a shorted capacitor of polar (Pca21) ZrO2 (001) between B-ended TiB2(0001) electrodes, 8 cation planes thick, AlB2-type TiB2 strained to fit the film, abrupt single-domain model, polarization counted from cubic fluorite, planes counted from the interface that the polarization points away from
functional: r2SCAN+rVV10
remark: not checked against measurements
density of states at the Fermi level in cation plane 7: 0.0034 per eV per cation
density of states at the Fermi level in cation plane 8: 0.074 per eV per cation